Calculated properties

| Formula | Space group | Method | Result |
|---|---|---|---|
| Cd2InBi | P4/mmm | DFT-HSE06 | electronic density of states near the Fermi level (within about 0.4 eV) 0.397 states/eV per atom; maximum phonon frequency at Γ (simulation cell) 104.3 cm-1 |
| Mn4Fe2Si5Ge | No. 44 | DFT-r2SCAN | mass density 5.479 g cm⁻³; mean nearest-neighbour (NN) spacing 2.416 Å; lattice parameter a 4.942 Å; lattice constant b 7.949 Å; c-axis lattice parameter 8.403 Å; mean bond length at the Ge site for 6-fold coordination 2.460 Å |